{"formula": "Y₂Ni₆AlTl₃", "sg": "#12", "case": "biaxially strained by +1% in the (100) plane", "xc": "PET-OMat-S (machine-learned potential)", "atomic volume [Å^3/atom]": 17.5}
{"formula": "ZrSnSi₂O₈", "sg": "#82", "case": "biaxially strained by +3% in the (001) plane", "xc": "DFT (PBEsol)", "remark": "doubtful", "hole effective mass mh* harmonically averaged over directions [m0]": 2.985}
{"formula": "Ca₂GdIn₉", "sg": "#139", "xc": "SevenNet-l3i5 (machine-learned potential)", "E_form [eV atom⁻¹]": -0.38}
{"formula": "BaSr₂RuSb₂O₆", "sg": "#156", "case": "biaxially strained by +3% in the (0001) plane", "xc": "DFT (PBEsol)", "DOS within ~0.4 eV of EF [states/eV per atom]": 0.398, "ΔE vs. the undeformed cell [meV/atom]": 16.49, "mean in-plane stress (negative in compression) [GPa]": 5.463}
{"formula": "Fe₄Pd₄Ni", "sg": "#139", "xc": "MACE-MPA-0 (machine-learned potential)", "remark": "without LO-TO splitting", "maximum zone-center phonon frequency (no LO-TO splitting) [cm⁻¹]": 218}
{"formula": "AgGaClBr3", "sg": "P1", "xc": "hybrid DFT (HSE06)", "remark": "doubtful: it includes the strain energy of another functional's geometry", "E_form [eV atom⁻¹]": -0.93}
{"formula": "Sc2FeIr2CoAl2", "sg": "P-4m2", "xc": "MACE-MPA-0 (machine-learned potential)", "elastic constant C44 [GPa]": 93.76, "Poisson's ratio (Voigt–Reuss–Hill average)": 0.274, "longitudinal sound speed in the polycrystalline material [km s⁻¹]": 5.423, "aggregate shear-wave velocity VS [km s⁻¹]": 3.024, "Debye temperature from elastic wave velocities [K]": 410.4}
{"formula": "Y₂O", "sg": "#141", "xc": "DFT (r2SCAN)", "DOS within ~0.2 eV of EF [states/eV per atom]": 0.604}
{"formula": "Sc₂Ir₄SnGe", "sg": "#129", "xc": "DFT (PBEsol)", "bulk modulus B0 [GPa]": 210}
{"formula": "ZrSn₃Se₈", "sg": "#164", "xc": "DFT (r2SCAN)", "remark": "doubtful: it includes the strain energy of another functional's geometry", "E_form [eV atom⁻¹]": -0.67}
{"formula": "Y₄Sb₃S", "sg": "#25", "case": "biaxially strained by +1.5% in the (100) plane", "xc": "DFT (r2SCAN)", "DOS within ~0.2 eV of EF [states/eV per atom]": 0.354, "ΔE vs. the undeformed cell [meV/atom]": 5.143, "mean in-plane stress (negative in compression) [GPa]": 1.924}
{"formula": "Sn2BiScSe5", "sg": "Cmc21", "xc": "hybrid DFT (HSE06)", "calculated Eg [eV]": 0.00}